Computed values

Crystal & Case & Theory & Remark & Change in adsorption energy relative to the clean surface (positive = weaker binding) [eV] \\
\hline
CH3CH2OH adsorbed on Mo(110) precovered with 1.7 C6H6 per nm² & 1.75 nm² cell & RPBE//rev-vdW-DF2 & the same calculation in rev-vdW-DF2 missed its lab check on clean surfaces; the clean surface's cell may differ in width & 0.36 \\
Ru(CO)3 on Ru(0001) with 7.9 preadsorbed O atoms per nm² & 1.02 nm² cell & rev-vdW-DF2 & this method missed its lab check on clean surfaces; a ligand is bound by another atom than usual & 1.48 \\